crystal  space group  method  result  experiment
Mg3ZnSe3S  P4/mmm  DFT-PBEsol  mass density 4.429 g/cm^3; mean nearest-neighbour (NN) spacing 2.665 Å; a 5.330 Å; lattice parameter c 5.375 Å; average nearest-neighbor distance around S (CN = 6) 2.673 Å; average nearest-neighbor distance around Se (CN = 6) 2.673 Å  -
Zn4SeO3  Amm2  DFT-PBE  mass density 5.236 g/cm^3; mean nearest-neighbour (NN) spacing 2.052 Å; a 3.487 Å; b 7.992 Å; lattice parameter c 8.841 Å; average nearest-neighbor distance around O (CN = 4) 2.057 Å  -
SiGeC2O8  P1  DFT-PBEsol  mass density 2.850 g/cm^3; mean nearest-neighbour (NN) spacing 1.456 Å; a 4.452 Å; b 6.146 Å; lattice parameter c 6.342 Å; average nearest-neighbor distance around Si (CN = 4) 1.648 Å  -
ZrBr3Cl  P1  PBE+D3(BJ)  mass density 3.911 g/cm^3; mean nearest-neighbour (NN) spacing 2.504 Å; a 6.454 Å; b 6.605 Å; lattice parameter c 7.698 Å; mean shortest distance from Cl to any other atom 2.418 Å  -
HfZr3Se8  P-3m1  PBE+D3(BJ)  mass density 6.163 g/cm^3; mean nearest-neighbour (NN) spacing 2.675 Å; a 7.469 Å; lattice parameter c 6.045 Å; average nearest-neighbor distance around Hf (CN = 6) 2.667 Å; average nearest-neighbor distance around Zr (CN = 6) 2.686 Å  -
YLuN2  P4/mmm  DFT-PBE  mass density 8.638 g/cm^3; mean nearest-neighbour (NN) spacing 2.412 Å; average nearest-neighbor distance around Y (CN = 6) 2.412 Å; average nearest-neighbor distance around Lu (CN = 6) 2.412 Å  -
SnGe5N8  I-4  DFT-PBEsol  mass density 5.930 g/cm^3; mean nearest-neighbour (NN) spacing 1.857 Å; a 6.906 Å; lattice parameter c 6.974 Å; average nearest-neighbor distance around Sn (CN = 4) 2.004 Å; average nearest-neighbor distance around Ge (CN = 4) 1.860 Å  -
AlGaB2N2As2  Pmm2  PBE+D3(BJ)  mass density 4.006 g/cm^3; mean nearest-neighbour (NN) spacing 1.882 Å; average nearest-neighbor distance around Al (CN = 3) 1.864 Å; average nearest-neighbor distance around Ga (CN = 3) 1.916 Å  -
Li6CdBr8  Fm-3m  DFT-PBEsol  mass density 4.056 g/cm^3; mean nearest-neighbour (NN) spacing 2.729 Å; a 10.91 Å; average nearest-neighbor distance around Li (CN = 6) 2.728 Å  -
YBi3Cl12  Im-3m  DFT-r2SCAN  mass density 3.069 g/cm^3; mean nearest-neighbour (NN) spacing 2.666 Å; a 10.73 Å; average nearest-neighbor distance around Bi (CN = 6) 2.695 Å; average nearest-neighbor distance around Y (CN = 6) 2.645 Å  -
Bi2Sb2Se3Te2S  Cm  PBE+D3(BJ)  mass density 6.910 g/cm^3; mean nearest-neighbour (NN) spacing 2.854 Å; a 19.38 Å; b 4.134 Å; lattice parameter c 7.166 Å; β angle of the conventional unit cell 97.15 degrees  -
wurtzite-stannite CdCu2SiSe4  -  DFT-PBEsol  mass density 5.504 g/cm^3; mean nearest-neighbour (NN) spacing 2.366 Å; a 7.976 Å; b 6.763 Å; lattice parameter c 6.527 Å; average nearest-neighbor distance around Cd (CN = 4) 2.650 Å  -
Ba4Ru2TaNbO12  I4/mmm  DFT-PBEsol  mass density 7.720 g/cm^3; mean nearest-neighbour (NN) spacing 2.146 Å; a 5.718 Å; lattice parameter c 16.02 Å; average nearest-neighbor distance around Nb (CN = 6) 2.003 Å; average nearest-neighbor distance around Ta (CN = 6) 1.998 Å  -
ZnPO3  R3  PBE+D3(BJ)  mass density 3.309 g/cm^3; mean nearest-neighbour (NN) spacing 1.655 Å; a 5.357 Å; lattice parameter c 17.49 Å; average nearest-neighbor distance around Zn (CN = 3) 1.995 Å  -
PbSi2Ge3  Pmn2_1  DFT-r2SCAN  mass density 5.488 g/cm^3; mean nearest-neighbour (NN) spacing 2.432 Å; a 4.091 Å; b 12.25 Å; lattice parameter c 5.811 Å; average nearest-neighbor distance around Pb (CN = 4) 2.671 Å  -
L10 FeNi  P4/mmm  DFT-PBEsol  mass density 8.805 g/cm^3; mean nearest-neighbour (NN) spacing 2.476 Å; average nearest-neighbor distance around Fe (CN = 12) 2.481 Å; average nearest-neighbor distance around Ni (CN = 12) 2.481 Å  FeNi (tetrataenite, P4/mmm): density = 8.275 g/cm³ (calculated from cell)
Ta3SiC4  P-43m  DFT-PBE  mass density 9.644 g/cm^3; mean nearest-neighbour (NN) spacing 1.992 Å; a 4.741 Å; average nearest-neighbor distance around Si (CN = 4) 1.928 Å; average nearest-neighbor distance around Ta (CN = 4) 2.098 Å  -
Zr2CN  P4/mmm  DFT-PBEsol  mass density 7.050 g/cm^3; mean nearest-neighbour (NN) spacing 2.304 Å; average nearest-neighbor distance around N (CN = 6) 2.307 Å; average nearest-neighbor distance around C (CN = 6) 2.307 Å  -
Al2InGa2P5  Imm2  DFT-PBE  mass density 3.510 g/cm^3; mean nearest-neighbour (NN) spacing 2.406 Å; a 3.952 Å; b 3.955 Å; lattice parameter c 28.03 Å; average nearest-neighbor distance around In (CN = 4) 2.540 Å  -
LiMgZnMn3O8  R3m  DFT-PBEsol  mass density 4.723 g/cm^3; mean nearest-neighbour (NN) spacing 1.916 Å; a 5.721 Å; lattice parameter c 14.49 Å; average nearest-neighbor distance around Mg (CN = 4) 2.028 Å; average nearest-neighbor distance around Zn (CN = 4) 1.951 Å  -
Mg6P2SbAs  C2/m  DFT-PBEsol  mass density 2.874 g/cm^3; mean nearest-neighbour (NN) spacing 2.610 Å; a 8.423 Å; b 9.017 Å; lattice parameter c 6.165 Å; β angle of the conventional unit cell 93.48 degrees  -
La3Ti2AlO9  P-3m1  DFT-PBE  mass density 6.324 g/cm^3; mean nearest-neighbour (NN) spacing 2.085 Å; a 5.527 Å; lattice parameter c 6.782 Å; average nearest-neighbor distance around Al (CN = 6) 1.899 Å; average nearest-neighbor distance around Ti (CN = 6) 1.984 Å  -
Mg4SnSi3N8  P3m1  DFT-PBEsol  mass density 3.700 g/cm^3; mean nearest-neighbour (NN) spacing 1.827 Å; a 6.331 Å; lattice parameter c 5.330 Å; mean shortest distance from Si to any other atom 1.650 Å; mean shortest distance from Sn to any other atom 1.977 Å  -
Cd4Se3Te  Pmm2  DFT-PBE  mass density 5.394 g/cm^3; mean nearest-neighbour (NN) spacing 2.709 Å; a 4.464 Å; b 8.929 Å; lattice parameter c 6.289 Å; average nearest-neighbor distance around Se (CN = 4) 2.698 Å  -
Ti2NbTaAl8  Cm  DFT-PBEsol  mass density 5.158 g/cm^3; mean nearest-neighbour (NN) spacing 2.708 Å; a 7.814 Å; b 7.931 Å; lattice parameter c 6.385 Å; β angle of the conventional unit cell 107.7 degrees  -
Ta3Zr3Sn2  Pmm2  DFT-PBEsol  mass density 11.11 g/cm^3; mean nearest-neighbour (NN) spacing 2.740 Å; a 5.346 Å; b 5.436 Å; lattice parameter c 5.421 Å; average nearest-neighbor distance around Zr (CN = 14) 3.147 Å  -
Ge4SOSeTe  Pm  r2SCAN+rVV10  mass density 5.006 g/cm^3; mean nearest-neighbour (NN) spacing 2.322 Å; a 4.958 Å; b 3.638 Å; lattice parameter c 10.04 Å; β angle of the conventional unit cell 93.18 degrees  -
ZnGeS3  R3c  DFT-PBE  mass density 4.143 g/cm^3; mean nearest-neighbour (NN) spacing 2.372 Å; a 6.217 Å; lattice parameter c 16.83 Å; average nearest-neighbor distance around Ge (CN = 6) 2.485 Å  -
Bi2Sb2Se3S3  Cm  PBE+D3(BJ)  mass density 6.393 g/cm^3; mean nearest-neighbour (NN) spacing 2.798 Å; a 18.66 Å; b 4.013 Å; lattice parameter c 6.952 Å; β angle of the conventional unit cell 97.15 degrees  -
CsLiCl2  P4/nmm  DFT-PBEsol  mass density 3.190 g/cm^3; mean nearest-neighbour (NN) spacing 2.658 Å; a 4.842 Å; lattice parameter c 9.361 Å; average nearest-neighbor distance around Li (CN = 5) 2.496 Å  -
SiGeN2O  Cc  DFT-PBE  mass density 3.653 g/cm^3; mean nearest-neighbour (NN) spacing 1.707 Å; a 9.212 Å; b 5.681 Å; lattice parameter c 5.029 Å; β angle of the conventional unit cell 90.70 degrees  -
In2GaAl3P6  Cm  DFT-PBE  mass density 3.469 g/cm^3; mean nearest-neighbour (NN) spacing 2.408 Å; a 6.924 Å; b 12.00 Å; lattice parameter c 6.919 Å; β angle of the conventional unit cell 109.5 degrees  -